Computed values

Compound	Symmetry	Case	Functional	Result
Sn₃Ge₈Si₃	No. 8	-	GFN1-xTB (tight binding)	volume 25.2 Å³ per atom
Li5AlO4	Pmmn	(010) surface, 12.8 Å film	DFT-r2SCAN	ionization potential 5.04 eV
AlGa₃P₄	No. 215	neutral antisite Al on the P sublattice (AlP), 32-atom cell, from the pure elements	DFT-PBEsol	defect formation energy 3.49 eV
orthorhombic nickel germanide(100) surface	No. 62	10.6 Å film	DFT-PBE	work function 4.63 eV